Formula	Symmetry	Method	Remark	Computed direct gap Eg^dir [eV]
TbAgPd6O8	Pm-3	HSE	4f levels left out	0.50